Calculated properties

1. AlFeRuTa (F-43m): HISS lowest optical phonon at the zone centre (negative if imaginary) 213.1 cm⁻¹
2. SrSn3Ti4O12 (Amm2): B1WC computed smallest direct gap 2.373 eV